Formula & Case & Method & Remark & Result \\
\hline
short-circuited IrAl(110)/HfO$_{2}$(001)/IrAl(110) capacitor with a ferroelectric Pca2_1 film & 8 cation planes thick, CsCl-type IrAl strained to fit the film, abrupt single-domain model, polarization counted from cubic fluorite & r²SCAN+rVV10 & not checked against measurements & lower principal strain of the electrode to fit the film (positive if tensile) 0.8 %; higher principal strain of the electrode to fit the film (positive if tensile) 2.6 % \\
polar orthorhombic Pca2_1 phase of HfO$_{2}$ with 12.5% of its cations replaced by Y plane by plane in adjacent planes normal to its a axis and 3.12% of its O sites vacant for charge compensation & stress-free, Hf28Y4O62 cell & r2SCAN meta-GGA & - & mean static permittivity (at fixed strain) 22.8; static permittivity along the long axis a (at fixed strain) 19.6; static permittivity along b (at fixed strain) 23.2; static permittivity along the polar axis c (at fixed strain) 25.5 \\